When the (010) face of Ag2CdSiSe2S2 (space group Fmm2, No. 42) (outermost layer a half-occupied layer of Ag, subsurface Se) is calculated with r2SCAN, the E_surf is 0.45 J m⁻². We ran r2SCAN+U on the (010) face of perovskite TlCrO3 (outermost layer TlO, subsurface O, from the bulk band edges) and found that its IP is 4.97 eV. When the (10-11) surface of ZrTaC2 (space group R-3m) (ending in half a plane of Zr over C) is calculated with r2SCAN, the E_vac − E_F is 2.23 eV. We ran r2SCAN on the (101) face of intermetallic Ru2Zn3Sn2 (space group Pnma, No. 62) (outermost layer Zn, subsurface Zn and Zn) and found that its E_vac − E_F is 4.15 eV. We ran r2SCAN on the (001) face of intermetallic Er5Au2Bi (space group I4/mcm, No. 140) (outermost layer Bi, subsurface 2 Er and, on the other side, outermost layer 2 Er, subsurface ErAu2) and found that its averaged surface energy E_surf is 0.92 J m⁻² and its isotropic part of the mean tensile surface stress is 0.7 N/m. When antisite vanadium on the Ca sublattice in Ca2V2O7 (calcium pyrovanadate) (space group C2/m, No. 12) is calculated with r2SCAN with HSE06 band edges, the photoluminescence linewidth at 300 K for recombination of a conduction-band electron with the defect in charge state +2 is 0.59 eV. We ran HSE06 on the (110) surface of Ge7Si25 (space group P1) (ending in Ge2Si6 over 8 Si, from the bulk band edges) and found that its conduction band minimum below the vacuum level is 4.07 eV. We ran HSE06 on the point defect O_{F} in strontium vanadate fluorapatite (Sr5V3O12F) (remark: further charges may be stable) and found that its (0/-) charge transition level above the VBM is 2.98 eV and its (0/-) charge transition level below the CBM is 2.69 eV. When Ta on Hf's site in K2HfH6 (space group P-62m) is calculated with r2SCAN with HSE06 band edges, the unpaired electron count at charge +1 is 0.00, the unpaired electron count at charge 0 is 1 and the unpaired electron count at charge -1 is 0.00. We ran r2SCAN+U+rVV10 on zinc molybdenum fluoride (ZnMoF6) (space group C2/m, No. 12) and found that its exfoliation energy per unit area is 19.6 meV Å⁻², its exfoliation energy E_exf is 61 meV/atom, its monolayer ionization potential is 7.73 eV, its electron affinity E_EA of the free-standing monolayer is 5.86 eV and its net magnetic moment of the monolayer is 2 μB per formula unit. When EuO(NO3) (space group Aem2, No. 39) is calculated with r2SCAN+rVV10, the exfoliation energy per unit area is 18.2 meV Å⁻², the exfoliation energy E_exf is 24 meV/atom, the monolayer ionization potential is 7.33 eV, the electron affinity E_EA of the free-standing monolayer is 7.22 eV and the net magnetic moment of the monolayer is 6 μB per formula unit. When a disordered solid solution of Mn0.5Cr0.5B4 (space group Pnnm, No. 58) is calculated with r2SCAN, the E_f is -0.25 eV atom⁻¹. When the (0001) face of intermetallic Ba5Ga5Sn (space group P-6m2, No. 187) (outermost layer a half-occupied layer of Ba, subsurface BaSn) is calculated with r2SCAN, the E_vac − E_F is 2.00 eV. We ran r2SCAN+rVV10 on a self-localized hole in gallium selenide (GaSe2) (space group P1, No. 1) (remark: no self-trapped carrier was found) and found that its trapping energy is 0.00 eV. We ran r2SCAN with HSE06 band edges on the point defect Ti_{Pb} in pre-perovskite lead titanate (remark: further charges may be stable) and found that its unpaired electron count at charge +2 is 0.00 and its unpaired electron count at charge +1 is 1. When a vacancy of Ga next to a vacancy of O in InGaZnO4 (space group P2/m) (an ordered alloy) is calculated with r2SCAN (remark: the host may rearrange around v_Ga–v_O(+2); a lower state of v_Ga–v_O(+2) may be missing), the metastable (2+/+) charge transition level above the VBM is -0.43 eV. When the point defect V_{Ga} in gallium aluminum oxide (GaAl3O6) (space group P-1, No. 2) is calculated with r2SCAN with HSE06 band edges (remark: further charges may be stable), the unpaired electron count at charge -3 is 0.00. We ran HSE06 on the (010) face of Zr2Sb2S7 (space group Imm2, No. 44) (outermost layer S, subsurface Sb and 2 S, from the bulk band edges) and found that its IP is 6.43 eV. When the point defect V_{H} in C8H4F3N (space group P21/c, No. 14) (site 4e at 0.1 0.15 0.89, in equilibrium with the phases into which the crystal would decompose) is calculated with r2SCAN+rVV10 with HSE06 band edges, the defect formation energy at the valence band maximum (q = +1) is -0.79 eV, the defect formation energy at the valence band maximum (q = 0) is 1.57 eV and the defect formation energy at the valence band maximum (q = -1) is 5.99 eV. We ran HSE06 on O vacancy in MgCdO2 (space group Cm) (site 2a at 0.31 0 0.46) (remark: further charges may be stable) and found that its (2+/0) charge transition level above the VBM is 1.31 eV and its (2+/0) charge transition level below the CBM is 1.11 eV. We ran r2SCAN with HSE06 band edges on Sm on Al's site in Al2GeO4F2 (space group Pnma) (in the growth that favours it most) and found that its formation energy with the Fermi level at midgap is 3.26 eV. When the (010) surface of LaLuO3 (space group Pnma) (ending in half a plane of LaO over O) is calculated with r2SCAN, the empty surface state depth below E_C is 1.54 eV and the scalar surface stress ½ Tr f (positive if tensile) is 0.3 N/m. When a self-trapped electron polaron in silver zinc indium sulfide (AgZn3InS5) (space group P1, No. 1) is calculated with r2SCAN (remark: no self-trapped carrier was found), the trapping energy is 0.00 eV. When the (10-1) face of Hg2(H4TeO6)(H6TeO6)·2H2O (space group P-1, No. 2) (outermost layer H, subsurface O (out of HO3), a half-occupied layer of H and H, from the bulk band edges) is calculated with r2SCAN+rVV10, the IP is 6.39 eV.